Computed values

When La on Zr's site next to interstitial H in monoclinic ZrO2 (space group P21/c) (charge -2, atom: Zr with 7 O at 1.99 to 2.33 Å and 1 H at 2.10 Å, 2.1 Å from the defect) is calculated with PBEsol ΔSCF on r2SCAN geometries (remark: such values missed their lab check, which had only other elements), the Zr 3d binding energy shift with respect to the pristine bulk is -0.68 eV.

When a Zr atom (bonded to 6 O at 2.08 to 2.25 Å and 1 N at 2.72 Å; 1.9 Å from the defect's centre; 2.7 Å into the amorphous ZrO2 from the electrode's outer plane) at an O vacancy (2.0 Å into the amorphous ZrO2 from the electrode's outer plane) in a stack of amorphous ZrO₂ film with TiN(001) top and bottom electrodes and 5.2 × 10¹⁴ cm⁻² of extra oxygen is calculated with r2SCAN ΔSCF (remark: atoms' shifts narrowly missed their lab check; one small model of the interface; includes a wider rearrangement of the stack; atoms move off their sites; the defect has rebonded away from its first site; a final state screened by an electron from the metal, up to 1 eV under the poorly screened one; without the defect, a final state screened by an electron from the metal, up to 1 eV under the poorly screened one), the EB(Zr 3d, with defect) − EB(Zr 3d, same atom without defect) is 0.07 eV.

We ran PBEsol ΔSCF on HSE06 geometries on a Zr atom (bonded to 6 O at 1.96 to 2.35 Å; 2.0 Å from the defect's centre; 0.3 Å into the amorphous SiO2 from the SiO2/Hf0.5Zr0.5O2 interface nearest the channel's lower face) at an O vacancy (charge 0; 0.1 Å into the amorphous SiO2 from the SiO2/Hf0.5Zr0.5O2 interface nearest the channel's lower face) in a stack of Hf0.5Zr0.5O2/SiO2 on Si(001) (remark: atoms' shifts narrowly missed their lab check; one small model of the interface; without the defect, a final state kept from drawing electrons into an empty level; a final state kept from drawing electrons into an empty level) and found that its EB(Zr 3d, with defect) − EB(Zr 3d, same atom without defect) is -0.88 eV, its initial-state part of the defect-induced Zr 3d BE shift (same atom, with vs. without the defect) is -0.37 eV and its final-state contribution to the Zr 3d core-level shift relative to the same atom without the defect is -0.51 eV.

We ran PBEsol ΔSCF on HSE06 geometries on a Zr atom (bonded to 6 O at 2.04 to 2.24 Å; 3.6 Å from the defect's centre; 3.6 Å into the amorphous ZrO2 from the interface) at an O vacancy (charge 0; 4.2 Å into the amorphous ZrO2 from the interface) in a stack of a-ZrO₂/a-Al₂O₃ stack (remark: atoms' shifts narrowly missed their lab check; one small model of the interface; includes a wider rearrangement of the stack) and found that its Zr 3d core-level shift with respect to the mean binding energy in the interior of a-ZrO₂ without the defect is -0.66 eV, its initial-state Zr 3d CLS vs. the mean line of the defect-free a-ZrO₂ interior is -0.30 eV and its final-state contribution to the Zr 3d core-level shift relative to the mean line inside defect-free amorphous ZrO₂ is -0.36 eV.